First-principles data

1. trimethylgallium adsorbed on an adsorbate-free Ru(101̄0) surface, not dissociated, surface concentration 1.09E14 cm-2: r²SCAN+rVV10 (remark: at best metastable, as a reacted form is lower in r2SCAN+rVV10) surface deformation energy 0.04 eV, adsorbate preparation energy 0.17 eV, interaction energy of the deformed adsorbate and surface -1.26 eV, dispersion component of the adsorption energy from the nonlocal correlation functional -0.44 eV
2. Ti(OMe)4 adsorbed on bare monoclinic HfO2(-111), not dissociated, surface concentration 0.76E14 cm-2: r²SCAN+rVV10 surface deformation energy 2.34 eV, adsorbate preparation energy 2.67 eV, interaction energy of the deformed adsorbate and surface -8.92 eV, dispersion component of the adsorption energy from the nonlocal correlation functional -0.85 eV
3. OH(ads) on bare monoclinic-phase WO₃(001), not dissociated, surface concentration 0.92E14 cm-2: r²SCAN+rVV10 surface deformation energy 0.31 eV, adsorbate preparation energy 0.01 eV, interaction energy of the deformed adsorbate and surface -1.39 eV, dispersion component of the adsorption energy from the nonlocal correlation functional -0.16 eV, change in zero-point energy upon adsorption 0.12 eV, highest adsorbate harmonic frequency 3385 cm^-1
4. AlMe2(OiPr) adsorbed on Ge(100)-(2×1), with one Cl on each dimer atom, not dissociated, surface concentration 0.78E14 cm-2: r²SCAN+rVV10 (remark: at best metastable, as a reacted form is lower in r2SCAN+rVV10) surface deformation energy 0.01 eV, adsorbate preparation energy 0.05 eV, interaction energy of the deformed adsorbate and surface -0.54 eV, dispersion component of the adsorption energy from the nonlocal correlation functional -0.34 eV
5. Si(OEt)4 adsorbed on Si(111), with one Cl on each top Si atom, not dissociated, surface concentration 0.87E14 cm-2: r²SCAN+rVV10 surface deformation energy 0.00 eV, adsorbate preparation energy 0.03 eV, interaction energy of the deformed adsorbate and surface -0.63 eV, dispersion component of the adsorption energy from the nonlocal correlation functional -0.46 eV
6. O₂/β-Si₃N₄(101̄0) adsorption system with site densities of 4.5 per nm² for NH₂ and 4.5 per nm² for NH, not dissociated, surface concentration 0.76E14 cm-2: r²SCAN+rVV10 (remark: at best metastable, as a reacted form is lower in r2SCAN+rVV10) surface deformation energy 0.00 eV, adsorbate preparation energy 0.00 eV, interaction energy of the deformed adsorbate and surface -0.17 eV, dispersion component of the adsorption energy from the nonlocal correlation functional -0.11 eV, change in zero-point energy upon adsorption 0.01 eV, highest adsorbate harmonic frequency 1620 cm^-1
7. SiF4 adsorbed on a free monolayer of WS2, coverage 0.72 per nm², intact: r²SCAN+rVV10 surface deformation energy 0.00 eV, adsorbate preparation energy 0.00 eV, interaction energy of the deformed adsorbate and surface -0.25 eV, dispersion component of the adsorption energy from the nonlocal correlation functional -0.18 eV, change in zero-point energy upon adsorption 0.01 eV, highest adsorbate harmonic frequency 1018 cm^-1
8. W(CO)6 adsorbed on bare Cu(100), coverage 0.99 per nm², intact: r²SCAN+rVV10 (remark: at best metastable, as a reacted form is lower in r2SCAN+rVV10) surface deformation energy 0.00 eV, adsorbate preparation energy 0.02 eV, interaction energy of the deformed adsorbate and surface -0.51 eV, dispersion component of the adsorption energy from the nonlocal correlation functional -0.40 eV
9. Ti(NMe2)4 adsorbed on bare Si0.5Ge0.5(100), with buckled dimers (p(2×2)), not dissociated, surface concentration 0.82E14 cm-2: r²SCAN+rVV10 (remark: partly dissociated, with a bond stretched by over 18%; one random arrangement of the alloy) surface deformation energy 0.84 eV, adsorbate preparation energy 3.18 eV, interaction energy of the deformed adsorbate and surface -7.37 eV, dispersion component of the adsorption energy from the nonlocal correlation functional -0.86 eV
10. GaMe3 adsorbed on GaAs(100)-(2×2), ending in As dimers with one H each, not dissociated, surface concentration 0.78E14 cm-2: r²SCAN+rVV10 surface deformation energy 0.04 eV, adsorbate preparation energy 0.14 eV, interaction energy of the deformed adsorbate and surface -0.97 eV, dispersion component of the adsorption energy from the nonlocal correlation functional -0.35 eV
11. RuCp2 adsorbed on bare Rh(111), coverage 1.01 per nm², intact: r²SCAN+rVV10 (remark: partly dissociated, with a bond stretched by over 18%; at best metastable, as a reacted form is lower in r2SCAN+rVV10) surface deformation energy 0.51 eV, adsorbate preparation energy 6.29 eV, interaction energy of the deformed adsorbate and surface -9.09 eV
12. AlEt3 adsorbed on GaN(0001), with NH2 on three in four of the top Ga atoms and NH3 on the rest, not dissociated, surface concentration 0.95E14 cm-2: r²SCAN+rVV10 (remark: the slab has an unscreened polarization field) surface deformation energy 0.40 eV, adsorbate preparation energy 0.63 eV, interaction energy of the deformed adsorbate and surface -2.23 eV, dispersion component of the adsorption energy from the nonlocal correlation functional -0.52 eV
13. HNMe2 adsorbed on α-quartz SiO2(0001) with 9.7 F per nm², not dissociated, surface concentration 0.70E14 cm-2: r²SCAN+rVV10 surface deformation energy 1.36 eV, adsorbate preparation energy 0.06 eV, interaction energy of the deformed adsorbate and surface -2.36 eV, dispersion component of the adsorption energy from the nonlocal correlation functional -0.27 eV
14. EtSH adsorbed on bare zinc-blende ZnS(110), not dissociated, surface concentration 0.82E14 cm-2: r²SCAN+rVV10 surface deformation energy 0.25 eV, adsorbate preparation energy 0.01 eV, interaction energy of the deformed adsorbate and surface -1.31 eV, dispersion component of the adsorption energy from the nonlocal correlation functional -0.26 eV
15. EtCOOH adsorbed on bare monoclinic ZrO2(-111), not dissociated, surface concentration 0.75E14 cm-2: r²SCAN+rVV10 (remark: at best metastable, as a reacted form is lower in r2SCAN+rVV10; a bond of the surface opens) surface deformation energy 1.57 eV, adsorbate preparation energy 2.49 eV, interaction energy of the deformed adsorbate and surface -5.96 eV, dispersion component of the adsorption energy from the nonlocal correlation functional -0.38 eV
16. ruthenocene on a clean tantalum (110) surface, not dissociated, surface concentration 0.81E14 cm-2: r²SCAN+rVV10 (remark: partly dissociated, with a bond stretched by over 18%) surface deformation energy 0.43 eV
17. CH4 adsorbed on a free monolayer of MoSe2, coverage 0.66 per nm², intact: r²SCAN+rVV10 surface deformation energy 0.00 eV, adsorbate preparation energy 0.00 eV, interaction energy of the deformed adsorbate and surface -0.12 eV, dispersion component of the adsorption energy from the nonlocal correlation functional -0.09 eV, change in zero-point energy upon adsorption 0.02 eV, highest adsorbate harmonic frequency 3143 cm^-1
18. Ga(C2H5)3 adsorbed on a bare Ni(111) slab, not dissociated, surface concentration 1.20E14 cm-2: r²SCAN+rVV10 (remark: at best metastable, as a reacted form is lower in r2SCAN+rVV10) surface deformation energy 0.21 eV, adsorbate preparation energy 1.03 eV, interaction energy of the deformed adsorbate and surface -2.95 eV, dispersion component of the adsorption energy from the nonlocal correlation functional -0.82 eV
19. CH₄ adsorbed on the clean GaP(110) surface, not dissociated, surface concentration 0.80E14 cm-2: r²SCAN+rVV10 surface deformation energy 0.00 eV, adsorbate preparation energy 0.01 eV, interaction energy of the deformed adsorbate and surface -0.21 eV, dispersion component of the adsorption energy from the nonlocal correlation functional -0.11 eV, change in zero-point energy upon adsorption 0.02 eV, highest adsorbate harmonic frequency 3153 cm^-1
20. SiF₄/hydroxylated β-Ga₂O₃(010) with terminal and bridging OH coverages of 5.8 and 5.8 nm⁻² respectively, not dissociated, surface concentration 0.73E14 cm-2: r²SCAN+rVV10 (remark: a bond of the surface opens) surface deformation energy 2.72 eV, adsorbate preparation energy 4.71 eV, interaction energy of the deformed adsorbate and surface -9.60 eV, dispersion component of the adsorption energy from the nonlocal correlation functional -0.43 eV, change in zero-point energy upon adsorption 0.03 eV, highest adsorbate harmonic frequency 785 cm^-1
21. Zr(NEtMe)4 adsorbed on a free monolayer of MoS2, with one top S in 16 missing, not dissociated, surface concentration 0.72E14 cm-2: r²SCAN+rVV10 (remark: the gap nearly closes, so it's sensitive to the cell and method) surface deformation energy 0.00 eV, adsorbate preparation energy 0.19 eV, interaction energy of the deformed adsorbate and surface -1.13 eV, dispersion component of the adsorption energy from the nonlocal correlation functional -0.85 eV